First-principles data

reaction Ni(EtCp)2* → Ni(cyclo[C(CHCH3)CHCHCHCH])(EtCp)* + H* on Al/Ni-terminated NiAl(110) precovered with 4.9 C2H5 per nm², surface cell area 1.64 nm² / RPBE//rev-vdW-DF2 (remark: the reactant is unbound in this method, so this means little) / activation barrier from the adsorbed reactant: 1.28 eV
WC (tungsten carbide) (P-6m2), WC structure, uniaxial tensile stress along [0001] superimposed on a constant 2 GPa hydrostatic tension, stress and strain measured from the hydrostatically prestressed state / r²SCAN (remark: past the first instability in r2SCAN) / transverse strain (along [2-1-10], at 12.5% tensile strain): -1.8 % / transverse strain (along [2-1-10], at 15% tensile strain): -2.0 % / transverse strain (along [2-1-10], at 17.5% tensile strain): -2.3 % / transverse strain (along [2-1-10], at 20% tensile strain): -2.6 % / transverse strain (along [2-1-10], at 22.5% tensile strain): -3.0 % / transverse strain (along [2-1-10], at 25% tensile strain): -3.4 %
Hf diffusion within the Σ5 symmetric tilt grain boundary with (310) boundary plane and [001] tilt axis in fcc Rh / PBEsol (remark: the same calculation in r2SCAN missed its lab check; may depend on the cell's width) / migration barrier of the Hf interstitial or interstitialcy (along [1-30]): 1.73 eV
N vacancy with added H and F near the interface of Si3N4 on the polar faces of GaN, in the GaN, 1.4 Å away from interface 1 with Si3N4, gallium face (0001) / r²SCAN (remark: one site in one model; this method missed its lab check) / N-H bond length (charge state +3): 1.034 Å / harmonic N-H stretch wavenumber (charge state +3): 3166 cm-1 / anharmonic N-H stretch wavenumber (charge state +3): 2942 cm-1 / harmonic N-D stretch wavenumber (charge state +3): 2313 cm-1 / anharmonic N-D stretch wavenumber (charge state +3): 2194 cm-1
CH2-bridged OSG (SiCOH) with CH2 at 25% of the bridging sites (modeled as Si32C16O48H32), reaction Si-C + H2S → Si-SH + H-C of one molecule with one Si-C bond, one typical bond, r = 1.84 Å, θ(Si–C–X) = 110°/110°/110°, nearest neighbors of attacked Si: 3 O and 1 C, of leaving C: 2 H and 2 Si / transition-state theory on r2SCAN+rVV10 (remark: not checked against measurements; the glass is a bond-switching model; other bonds change too; no tunnelling or back reaction) / log10 of the prefactor in s⁻¹ (including the zero-point term, 900 °C): 10.8
Sb2Te3 (antimony telluride), Te primary knock-on atom (PKA), tetradymite, 3 Sb neighbours, 140 atoms, 0 K, r2SCAN+rVV10 lattice, kick direction [0.93 -1 0.07 0.06], 19° off the nearest bond, impact parameter 1.0 Å at the Sb atom 2.8 Å downstream, one simulation after a 18.8 eV kick / r2SCAN molecular dynamics / distance of the struck atom from its site (at 7.22 fs): 0.38 Å / distance of the struck atom from its site (at 11.51 fs): 0.61 Å / distance of the struck atom from its site (at 15.92 fs): 0.83 Å / distance of the struck atom from its site (at 23.21 fs): 1.16 Å / distance of the struck atom from its site (at 36.42 fs): 1.54 Å / distance of the struck atom from its site (at 54.32 fs): 1.83 Å
H-Ge(110) surface with each top Ge atom singly terminated, etch step (*Ge)(*GeH)Ge(OH)2 + H2O(g) → (*GeH)Ge(OH)3 + *GeH (H2O breaking the Ge-Ge back bond; once the site has reacted with 1 H2O), 1.36 nm² surface cell / transition-state theory on HSE06-D3(BJ)//r2SCAN+rVV10 (remark: r2SCAN+rVV10 missed its lab check on barriers) / log10 of the rate of crossing the barrier in s⁻¹ (from the gas at 1 Torr, per free site, 25 °C): -10.1 / log10 of the rate of crossing the barrier in s⁻¹ (from the gas at 1 Torr, per free site, 250 °C): -4.5 / log10 of the rate of crossing the barrier in s⁻¹ (from the gas at 1 Torr, per free site, 600 °C): -1.4 / log10 of the rate constant of crossing the barrier in s⁻¹ (from the adsorbed state, 25 °C): -6.6 / log10 of the rate constant of crossing the barrier in s⁻¹ (from the adsorbed state, 250 °C): 1.8 / log10 of the rate constant of crossing the barrier in s⁻¹ (from the adsorbed state, 600 °C): 6.3
Mo(110) (clean), band of the B-F stretch of F bonded to B and Mo (one mode per cell) at the reacting site before the step F* + BF2* → BF3 (earlier: BF3 dissociates at its bond to F), cell area 1.1 nm² / rev-vdW-DF2 / mean length of the stretching bonds: 1.399 Å
etch reaction of SiF3-SiH3 with NH4⁺/F⁻ (silicon cluster model, Si-Si bond breaking, aqueous), 3 additional explicit water molecules, 1 M preassociated etchant, associative pathway / PBE0-D3(BJ)/SMD//B3LYP-D4 (remark: this method missed its lab check; in ωB97M-V/SMD it lies below a neighboring minimum, so is no barrier from that side) / Gibbs energy of the fourth transition state relative to the separated reactants (2 H transfers, 25 °C): 37.3 kJ/mol
monoclinic hafnium oxide (P2_1/c), P-for-O substitution (P_O), three-coordinate oxygen site with phosphorus relaxed off center, charge state -1, defect density 1 × 10^20 cm^-3, without electron-phonon scattering, orientationally averaged / r2SCAN + T-matrix and Boltzmann transport (remark: this method missed its lab check on dopants that give free carriers; the defect's scattering is probably a little low; the host's anharmonic force constants fit less well than usual) / lattice thermal conductivity at 300 K (with only the defect's force-constant change): 10.1 W/(m K)
reaction Ni(EtCp)2* → Ni(EtCp)* + (EtCp)* on Ni/Si-terminated NiSi(010) (axes b < a < c) / r2SCAN+rVV10//rev-vdW-DF2 (remark: the same calculation in rev-vdW-DF2 missed its lab check; DFT didn't follow the whole path) / activation barrier from the adsorbed reactant: 1.38 eV / energy of the transition state relative to the gas-phase reactant: -0.99 eV
bare m-ZrO2(001) surface, etch step Br2(g) → Br (on 1 O) + Br (on 2 Zr), with the surface's O-Zr and Zr-O formed, and O-Zr and Zr-O parted (Br2 breaking its Br-Br bond), 1.07 nm² surface cell / r2SCAN+rVV10 (remark: the saddle covers only a later part of the step; the saddle may be that of another motion; the surface is metastable, as it has a lower form) / Br-Br distance at the transition state (a bond that the reaction breaks): 3.36 Å / lower bound on the transition state's imaginary frequency: 69 cm-1
S3SeZn4 (P-43m), Au interstitial defect (Au_i), ordered alloy, elemental reference states for all atomic chemical potentials / HSE06 (remark: a lower state may be missing; not checked against measurements) / formation energy with Fermi level in mid gap: 2.53 eV / most stable charge with Fermi level in mid gap: 1 e / formation energy with Fermi level at valence band top (charge +1): 1.01 eV / formation energy with Fermi level at valence band top (charge -1): 6.50 eV
Si vacancy with added 2 H near the interface of pseudomorphic Si0.5Ge0.5 on Si(001), Si side of interface 1, d = 3.4 Å / HSE06 (remark: one site in one model) / net spin moment (charge state -2): 0.00 μB
β-Si3N4(0001) surface with 6.0 NH2 groups and 6.0 NH groups per nm², etch step (*N)2(*NH)Si(OCH3) + HCl(g) → (*N)2(*NH)SiCl + CH3OH(g) (HCl replacing OCH3), 1.50 nm² surface cell / HSE06-D3(BJ)//r2SCAN+rVV10 with a ωB97M-V cluster correction (remark: not checked against measurements; a proton is already shared or passed in the adsorbed state) / adsorption energy before reaction (negative if bound): -0.99 eV
pristine InP (110) facet, Si atom (in ClH2Si; bonded to 2 H and Cl, and to P of the surface) of reacted SiH2Cl2 (split into ClH2Si (on P) and Cl (on In)), surface coverage 0.68 nm⁻² / PBEsol ΔSCF on r2SCAN+rVV10 geometries (remark: its lab check passed, but had no case like this; other products may be lower) / core-level Si 2p3/2 binding energy (from the vacuum level of the adsorbate-free surface, calibrated to one measured line): 106.36 eV